As1 In1 Te3 in P2₁/m, free holes / HSE06 with spin–orbit coupling / 300 K Seebeck coefficient when doped to 1e+18 carriers per cubic centimeter: 12 μV K⁻¹ / 300 K Seebeck coefficient when doped to 1e+19 carriers per cubic centimeter: 280 μV K⁻¹ / 300 K Seebeck coefficient when doped to 1e+20 carriers per cubic centimeter: 188 μV K⁻¹ / 300 K Seebeck coefficient when doped to 1e+21 carriers per cubic centimeter: 63 μV K⁻¹